DFT results

crystal	space group	method	remark	result
CdHf	P4/nmm	RPA@r²SCAN	doubtful: it includes the strain energy of another functional's geometry	formation energy -0.08 eV/atom
HgCd₄S₂Te₃	Cm	Stillinger-Weber (force field)	-	volume 30.0 Å³/atom